Simulation summary

Q: What does RPBE ΔSCF on r2SCAN+rVV10 geometries give for a surface Al atom (bonded to 9 Al, and to C of the adsorbate; 0.1 Å above the adsorbate-free surface's top heavy atom) beside reacted Mo(CO)6 (split into C6MoO5 (on Al) and O (on Al)) on bare Al(111) (coverage 0.91 per nm²) (remark: its lab check passed, but had no case like this; other products may be lower)?
A: The BE(Al 2p3/2) relative to the Fermi edge with single-line experimental calibration is 72.45 eV and the aluminum 2p3/2 core-electron binding energy shift (ΔCEBE) from the same level in the substrate is -0.19 eV.